DFT results

Within GGA-PBEsol, VSn2 [P6422] (+3.6% uniaxial strain along [0001]) is found to have a calculated E_gap of 0.00 eV.